Computed values

F diffusion along the Σ17 (530)[001] symmetric tilt grain boundary in bcc Mo by RPBE (remark: the same calculation in r2SCAN missed its lab check) -> ΔE_seg (reference: most stable solute site in bulk Mo, negative = segregation favored) -2.14 eV